First-principles data

According to r2SCAN meta-GGA, Mo₂Bi₃YO₁₂ (#15) has a ⟨V_Bader⟩(Y) of 12.8 Å^3, a ⟨V_Bader⟩(Bi) of 17.9 Å^3, a ⟨V_Bader⟩(Mo) of 10.1 Å^3 and a ⟨V_Bader⟩(O) of 14.5 Å^3. At the r2SCAN meta-GGA level, PtPd₂LaP (#129) shows an absorption cross section per unit volume of a small sphere in water from 400 to 700 nm of 17 μm²/μm³ and an absorption cross section per unit volume of a small sphere in water from 700 to 1350 nm of 6.4 μm²/μm³. According to r2SCAN meta-GGA, Sn₂Pd₄La (#140) has a bulk modulus of 123 GPa. According to r2SCAN meta-GGA, AgInCr₂O₈·2H₂O (#2) has an effective mass of electrons of 3.50 mₑ. At the r2SCAN meta-GGA level, Pt₈PdCa₃ (#160) shows an occupation n_4d per Pd atom of 9.6, a band center ε_4d − EF of occupied Pd states of -1.63 eV, an occupation n_5d per Pt atom of 9.1 and a band center ε_5d − EF of occupied Pt states of -3.32 eV. According to r2SCAN meta-GGA, ZnAg₂Ba₅ (#140) has a μ_0M_s of 0.006 T and a Fermi-level spin polarization of -31 %. At the HSE06 hybrid DFT level, Ce₃LaRb₄Se₈ (#166) shows a calculated energy gap of 3.00 eV. At the r2SCAN meta-GGA level, MnZr₂ (#12) shows a cell volume per atom of 20.6 Å³/atom. At the r2SCAN+rVV10 level, PtKCsP₂ (#63) shows a cesium electric field gradient (Vzz) of -6.21 ×10²¹ V/m², a Cs quadrupolar asymmetry parameter ηQ of 0.15, a magnitude of CQ(Cs) of 0.515 MHz, a highest Cs NQR frequency of 0.110 MHz, a potassium electric field gradient (Vzz) of -2.26 ×10²¹ V/m² and a K quadrupolar asymmetry parameter ηQ of 0.17. According to HSE06 hybrid DFT, RbZnNiCl6 (C2) has a calculated energy gap of 1.50 eV. According to r2SCAN+rVV10, C₁₇H₁₁NO₄ (#2) has a ΔE(VB1–VB2) of 0.08 eV. At the r2SCAN meta-GGA level, Pd₁₄MnGe (#38) shows a nearest-neighbour Pd–Ge distance of 2.60 angstrom, a nearest-neighbour Mn–Pd distance of 2.63 angstrom and a shortest Pd–Pd distance of 2.71 angstrom. According to r2SCAN+rVV10, Rb2KMg2Cl7 (I4/mmm) has a ⟨q_Bader⟩(Rb) of 0.87 e, a ⟨q_Bader⟩(K) of 0.89 e, a ⟨q_Bader⟩(Mg) of 1.74 e and a ⟨q_Bader⟩(Cl) of -0.87 e. According to HSE06 hybrid DFT, NbCsN₂ (#227) has a calculated minimum vertical gap between the valence and conduction bands of 2.58 eV and a calculated SOC-corrected band gap of 2.56 eV. At the r2SCAN shifted to the HSE06 gap with spin–orbit coupling level, BiCaBaH (#129) shows a n(E ⊥ c) at 589 nm of 3.41 and a real part of the refractive index for E ∥ c at 589 nm of 3.72. According to r2SCAN meta-GGA, Li2AgSn (Fm-3m) has a L* (CIELAB colour) of 77, a redness (a*) of 4, a CIE b* of -19 and a C* value in CIELAB color space of 19. At the r2SCAN+rVV10 level, UAg₂Rb₂S₄ (#12) shows a U magnetic moment of 1.95 μB. At the r2SCAN meta-GGA level, Cu7Ag (Fmmm) shows a shortest Cu–Cu distance of 2.48 angstrom and a nearest-neighbour Cu–Ag distance of 2.59 angstrom. According to r2SCAN meta-GGA, Sc2Mo2C3 (C2/m) has a N(EF) of 0.26 per eV per atom. According to r2SCAN meta-GGA, Sn₃Np (#221) has a formation energy of -0.34 eV atom⁻¹. According to r2SCAN+rVV10, C₁₅H₈BrCl₂FO (#7) has an energy above the convex hull of 278 meV per atom, a cohesion energy of 5.18 eV atom⁻¹ and a density of 1.80 g/cm^3. According to r2SCAN meta-GGA, Y₅As₄S (#71) has an unscreened Drude plasma energy of 3.48 eV, an unscreened plasma energy (minimum over polarisation directions) of 3.31 eV, a lowest plasmon frequency of 1.09 eV, a spectral width of the transmission window above the plasmon of 0.38 eV, a solar absorptance at zero transmittance of 64 % and a T_lum (film thickness 10 nm) of 46 %. At the r2SCAN+rVV10 level, SBT (#36) shows an occupation n_2p per O atom of 5.0 and a band center ε_2p − E_VBM of occupied O states of -2.34 eV. According to r2SCAN+U+rVV10, V₆MgO₅F₁₉ (#1) has a formation energy of -2.85 eV atom⁻¹. At the r2SCAN with spin–orbit coupling level, NaLiTl2F8 (P2/m) shows a SOC-induced valence-band spin splitting of 0.00 meV, a coefficient α of the SOC-induced valence-band spin splitting of 0.00 eV Å, a conduction-band spin splitting of 0.00 meV and a conduction band spin splitting parameter αc of 0.00 eV Å. At the r2SCAN meta-GGA level, Ga₃IrSc (#221) shows a ⟨V_Bader⟩(Sc) of 11.0 Å^3, a ⟨V_Bader⟩(Ir) of 22.2 Å^3 and a ⟨V_Bader⟩(Ga) of 15.8 Å^3. According to r2SCAN meta-GGA, LaAu2Ge2 (P4/nmm) has a N(EF) of 0.31 per eV per atom. According to HSE06 hybrid DFT, PbNb(PO4)2 (C2/m) has a calculated minimum vertical gap between the valence and conduction bands of 2.32 eV. According to r2SCAN meta-GGA, In2Ga2Al (P4/mbm) has a shortest Ga–Ga distance of 2.59 angstrom, a nearest-neighbour Ga–Al distance of 2.73 angstrom and a nearest-neighbour In–Ga distance of 2.88 angstrom. According to r2SCAN+U, FeLaSrO₄ (#107) has a magnitude of CQ(La) of 64.1 MHz, a highest La NQR frequency of 13.7 MHz, an iron electric field gradient (Vzz) of 5.74 ×10²¹ V/m² and a Fe quadrupolar asymmetry parameter ηQ of 0.00. At the r2SCAN meta-GGA level, HfAuF₆ (#139) shows an Au spin moment magnitude (with SOC) of 0.55 μB and a total spin magnetic moment with spin-orbit coupling of 0.90 μB per formula unit. At the r2SCAN+U shifted to the HSE06 gap level, CrCaO₃ (#15) shows a n at 589 nm along the indicatrix axis 3° from the crystallographic c axis of 2.66, a refractive index n along [010] at λ = 589 nm of 2.85 and a n(589 nm) nearly ⊥ bc of 3.77.